Simulation summary

At the PET-MAD-S 1.6 (machine-learned potential) level, rhombohedral SnPd₄Sc₂Mg (space group R3̄m) shows a modulus of rigidity (Hill average) of 31.82 GPa, a VRH Young's modulus of 86.92 GPa, an elastic stiffness c11 of 171.5 GPa, an elastic stiffness c12 of 84.80 GPa, an elastic stiffness c13 of 68.87 GPa and an elastic stiffness c33 of 182.8 GPa.
At the PET-OMat-S (machine-learned potential) level, ScTiSi (space group P4/nmm) shows a modulus of rigidity (Hill average) of 49.91 GPa, a VRH Young's modulus of 127.8 GPa, an elastic stiffness c11 of 138.9 GPa, an elastic stiffness c12 of 88.14 GPa, an elastic stiffness c13 of 54.14 GPa and an elastic stiffness c33 of 204.6 GPa.
According to PET-OMat-S (machine-learned potential), Sn3GeSi9C (space group Cm) has a modulus of rigidity (Hill average) of 40.78 GPa, a VRH Young's modulus of 102.7 GPa, a highest zone-center phonon frequency of the computed cell of 677.0 cm^-1, an E_mix (ref. Ge₄Si₉C and Sn₄Si₉C, both Cm) of 7.610 meV atom⁻¹, a ν (Hill average) of 0.259 and a longitudinal sound velocity vl (polycrystalline) of 5.721 km/s.
At the PET-OMat-S (machine-learned potential) level, orthorhombic NbVO₄ (space group Pbcn) shows a modulus of rigidity (Hill average) of 90.62 GPa, a VRH Young's modulus of 237.4 GPa, a ν (Hill average) of 0.310, a longitudinal sound velocity vl (polycrystalline) of 8.052 km/s, a polycrystalline shear wave velocity of 4.227 km/s and a θD from elastic constants of 626.4 K.
At the SevenNet-0 (machine-learned potential) level, RuPt5 (space group Amm2) shows a modulus of rigidity (Hill average) of 42.86 GPa, a VRH Young's modulus of 121.4 GPa, a highest zone-center phonon frequency of the computed cell of 160.3 cm^-1, a ν (Hill average) of 0.416, a longitudinal sound velocity vl (polycrystalline) of 3.939 km/s and a polycrystalline shear wave velocity of 1.491 km/s.
According to Stillinger-Weber (force field), orthorhombic Zn₆Hg₄Cd₂Te₃Se₉ (space group Fmm2) has a modulus of rigidity (Hill average) of 25.68 GPa, a VRH Young's modulus of 67.36 GPa, a highest zone-center phonon frequency of the computed cell of 308.9 cm^-1, an E_mix (ref. CdHg₂Zn₃Se₆ and CdHg₂Zn₃Te₆, both Pmm2) of 9.353 meV atom⁻¹, a ν (Hill average) of 0.312 and a longitudinal sound velocity vl (polycrystalline) of 3.795 km/s.
At the SevenNet-0 (machine-learned potential) level, BaCaRu2O6 (space group Pmn21) shows a modulus of rigidity (Hill average) of 47.97 GPa, a VRH Young's modulus of 129.9 GPa, a highest zone-center phonon frequency of the computed cell of 501.1 cm^-1, an E_mix (ref. CaRuO₃ and BaRuO₃, both Pnma) of 40.07 meV atom⁻¹, a ν (Hill average) of 0.354 and a longitudinal sound velocity vl (polycrystalline) of 5.843 km/s.
At the Stillinger-Weber (force field) level, monoclinic Zn₂Hg₂S₃Se (space group Cm) shows a modulus of rigidity (Hill average) of 26.17 GPa, a VRH Young's modulus of 69.99 GPa, a ν (Hill average) of 0.337, a longitudinal sound velocity vl (polycrystalline) of 4.106 km/s, a polycrystalline shear wave velocity of 2.034 km/s and a θD from elastic constants of 238.3 K.
At the PET-OMat-S (machine-learned potential) level, monoclinic CuHf₂Ge (space group P2₁/m) shows a modulus of rigidity (Hill average) of 65.85 GPa, a VRH Young's modulus of 169.2 GPa, a ν (Hill average) of 0.285, a longitudinal sound velocity vl (polycrystalline) of 4.371 km/s, a polycrystalline shear wave velocity of 2.398 km/s and a θD from elastic constants of 304.4 K.
According to PBEsol, BaZnS2 (space group P42/m) has a modulus of rigidity (Hill average) of 15.51 GPa, a VRH Young's modulus of 39.84 GPa, an elastic stiffness c11 of 48.04 GPa, an elastic stiffness c12 of 13.39 GPa, an elastic stiffness c13 of 23.71 GPa and an elastic stiffness c33 of 69.09 GPa.
According to PET-MAD-S 1.6 (machine-learned potential), monoclinic SnAu₂Pd₃As₂ (space group Cm) (remark: doubtful: it relaxed to a cell whose proportions differ from the given one's by over 8%) has a modulus of rigidity (Hill average) of 18.13 GPa, a VRH Young's modulus of 50.76 GPa, a highest zone-center phonon frequency of the computed cell of 228.3 cm^-1, an E_mix (ref. Au₅SnAs₂ and Pd₅SnAs₂, both Immm) of -8.769 meV atom⁻¹, a ν (Hill average) of 0.400 and a longitudinal sound velocity vl (polycrystalline) of 3.105 km/s.
At the PET-OMAD-S+D3(BJ) (machine-learned potential) level, In2Al5GaSe4S4 (space group Cm) shows a modulus of rigidity (Hill average) of 19.26 GPa, a VRH Young's modulus of 49.72 GPa, a highest zone-center phonon frequency of the computed cell of 450.3 cm^-1 and a ν (Hill average) of 0.291.